First-principles data

Compound, System, Theory, Remark, Result, lab value
Ta₂O₅(100) (B-type pentoxide type)–W(110) interface, -, r²SCAN+rVV10 with HSE06 band edges, -, n-type SBH 1.24 eV, "W on Ta2O5: Schottky barrier for electrons 1.32 eV (assuming tunnelling mass 0.5 m0; PECVD film, thin WO2.9 layer at interface, Fowler-Nordheim tunnelling)"
interface between a-Al₀.₇Y₀.₃O₀.₉₁N₀.₃₉ and 4H-SiC, -, r²SCAN with hybrid band edges, a learned potential made the glass; this method failed a lab check: barrier for electrons, conduction band step from 4H-SiC to Al₀.₇Y₀.₃O₀.₉₁N₀.₃₉ 0.515 eV, -
cubic HfRu(111) contact to trigonal TiS₂(0001), -, r²SCAN+rVV10 with HSE06 band edges, this method failed a lab check: a barrier's change between two metals on one substrate, n-type SBH 0.26 eV; p-type SBH 0.36 eV, -
ZrZn/H-terminated diamond(001) stack, -, r²SCAN with HSE06 band edges, this method failed its lab check, n-type SBH 4.89 eV; p-type SBH 0.41 eV, -
Al-terminated LiAlO₂(101) (γ-LiAlO2 type)–Ba(110) interface, -, r²SCAN+rVV10 with HSE06 band edges, -, n-type SBH 2.36 eV, -
LaGe/3C-SiC(110) stack, -, r²SCAN with HSE06 band edges, this method failed its lab check, n-type SBH 0.75 eV; p-type SBH 1.47 eV, -
orthorhombic YSi(010) contact to monoclinic Ba₂Bi₂O₅(10-1), -, r²SCAN+rVV10 with HSE06 band edges, this method failed a lab check: a barrier's change between two metals on one substrate, n-type SBH -0.12 eV; p-type SBH 2.85 eV, -
"IrSi/Si(111) stack, with segregated Ti", -, r²SCAN with HSE06 band edges, this method failed its lab check, n-type SBH 0.73 eV; p-type SBH 0.39 eV, -
ZnGa₂O₄(001) (spinel type)–Ru(0001) interface, -, r²SCAN+rVV10 with HSE06 band edges, -, n-type SBH 1.07 eV, -
cubic TbTe(100) contact to monoclinic LiTa₃O₈(010), -, r²SCAN+rVV10 with HSE06 band edges, this method failed a lab check: a barrier's change between two metals on one substrate; 4f levels left out, n-type SBH 0.29 eV; p-type SBH 4.62 eV, -
PtBi₂/Si(111) stack, -, r²SCAN with HSE06 band edges, this method failed its lab check, n-type SBH 0.74 eV; p-type SBH 0.38 eV, -
Pm-3m TiTc(100) on P213 RuGe(100), -, r²SCAN+rVV10 with HSE06 band edges, this method failed a lab check: a barrier's change between two metals on one substrate, n-type SBH 0.33 eV; p-type SBH 0.22 eV, -
Cu on AlSb(001), -, r²SCAN with HSE06 band edges, this method failed a lab check: a barrier's change between two contacts on one III–V crystal; this method failed a lab check: a barrier's change between two nitrides or other such compounds on Si or Ge, n-type SBH 0.92 eV; p-type SBH 0.65 eV, Cu on AlSb: Schottky barrier for holes 0.44 eV (p-type)
boron replacing germanium at the interface between NiGe(212) and Ge(001), areal density 1.55 × 10¹⁴ cm⁻², hybrid DFT (HSE06), this method puts another site lower; an idealized interface; the same calculation in r2SCAN failed its lab check, "barrier height for electrons (Φ_B,n) 0.68 eV; hole Schottky barrier height 0.06 eV", -
cubic YAg(110) contact to orthorhombic BaSiO₃(001), -, r²SCAN+rVV10 with HSE06 band edges, this method failed a lab check: a barrier's change between two metals on one substrate, n-type SBH 1.44 eV; p-type SBH 5.02 eV, -
cubic ZrN(100) contact to tetragonal BaHCl(001), -, r²SCAN+rVV10 with HSE06 band edges, this method failed a lab check: a barrier's change between two metals on one substrate, n-type SBH 0.25 eV; p-type SBH 4.18 eV, -
"PtSi on Si(111), with segregated Ca", -, r²SCAN with HSE06 band edges, this method failed its lab check, n-type SBH 0.57 eV; p-type SBH 0.54 eV, -
ErSi on BP(001), -, r²SCAN with HSE06 band edges, this method failed a lab check: a barrier's change between two contacts on one III–V crystal; this method failed a lab check: a barrier's change between two nitrides or other such compounds on Si or Ge; 4f levels left out, n-type SBH 0.87 eV; p-type SBH 1.08 eV, -
Cr₃Si/β-Ga₂O₃(100) stack, -, r²SCAN with HSE06 band edges, this method failed its lab check, n-type SBH 0.29 eV; p-type SBH 3.90 eV, -
"Sc5Si3 on Si(001), with segregated Zr", -, r²SCAN with HSE06 band edges, this method failed its lab check, n-type SBH 0.16 eV; p-type SBH 0.96 eV, -
ScB₁₂/Si(110) stack, -, r²SCAN with HSE06 band edges, this method failed its lab check, n-type SBH 0.47 eV; p-type SBH 0.65 eV, -
Ca-terminated CaSnO₃(010) (orthorhombic perovskite type)–Hf(0001) interface, -, r²SCAN+rVV10 with HSE06 band edges, -, n-type SBH -0.20 eV, -
"ScSi/Si(110) stack, with segregated C", -, r²SCAN with HSE06 band edges, this method failed its lab check, n-type SBH 0.46 eV; p-type SBH 0.66 eV, -
MgAl₂O₄(001) (spinel type)–Re(0001) interface, -, r²SCAN+rVV10 with HSE06 band edges, -, n-type SBH 3.37 eV, -